DFT results

Task: estimate the r2SCAN+rVV10 on r2SCAN geometries result for (001) cleavage with Sc replacing Mo atoms at the fracture plane in molybdenum disilicide [I4/mmm] (C11b structure, Sc sheet of 2.44 nm⁻² or 1 per 4 primitive surface cells, uncharged cell, fracture plane between atomic layers spaced 1.33 Å, Si outermost on each face) (remark: not checked against measurements).
Answer: change in relaxed work of separation per Sc atom (bulk-to-surface segregation energy, negative if embrittling) -2.14 eV, relative change in relaxed cleavage energy compared with the pristine crystal -15.3 % and relaxed cleavage energy (sum over both faces) 4.64 J/m²